formula  space group  case  functional  εzz (z normal to the (001) plane) [%]
tetragonal TaAlO4  I-4m2, No. 119  biaxially strained by -1% in the (001) plane  DFT (PBE)  1.159
tetragonal NbZrHfN3  I4mm, No. 107  biaxially strained by +1% in the (001) plane  DFT (PBEsol)  -0.352
tetragonal Ga5PAs4  I-4, No. 82  biaxially strained by -0.75% in the (001) plane  DFT (PBE)  0.625
tetragonal Ni3Co3Fe2  P-4m2, No. 115  biaxially strained by -3% in the (001) plane  DFT (PBE)  3.594
tetragonal NbTiSr2O6  P4/mmm, No. 123  biaxially strained by +1% in the (001) plane  DFT (PBEsol)  -0.510
tetragonal Bi2GaTl  P4/mmm, No. 123  biaxially strained by +1% in the (001) plane  DFT (PBEsol)  -1.373
tetragonal HgCs2GeBr6  P4/mmm, No. 123  biaxially strained by -3% in the (001) plane  DFT (PBEsol)  2.397
Cu3Te2  P4mm  +1.5% biaxial strain in the (001) plane  DFT (PBEsol)  -1.429
tetragonal SnGeO2  P4/nmm, No. 129  biaxially strained by -0.75% in the (001) plane  rVV10  0.564
tetragonal NbFeBa2O6  P4/mmm, No. 123  biaxially strained by -2% in the (001) plane  DFT (PBEsol)  2.238
Hf3Zr2O10  I4/mmm  +1.5% biaxial strain in the (001) plane  DFT (r2SCAN)  -0.507
tetragonal ZrHf4N5  I4/m, No. 87  biaxially strained by -1.6% in the (001) plane  DFT (r2SCAN)  0.623